Q: What does r2SCAN give for a Zn atom (bonded to 4 O; 3.24 Å from the defect) at an O vacancy (charge +2; the missing O was bonded to 2 In, 1 Ga and 1 Zn; nearest metals In at 2.3 Å, Zn at 2.4 Å, In at 2.4 Å, Ga at 2.7 Å and Zn at 3.2 Å) in non-crystalline InGaZnO₄ formed by cooling at 3 kelvin per picosecond (remark: not checked against measurements; a learned potential made the glass; without the cell's charged background, about 0.2 eV higher per unit of positive charge; with the core hole its sign may differ)?
A: The initial-state Zn 1s core-level shift (CLS) from the mean Zn binding energy in the defect-free film is -0.03 eV and the Zn 1s binding energy shift in the initial-state approximation, relative to the same atom without the defect is 0.15 eV.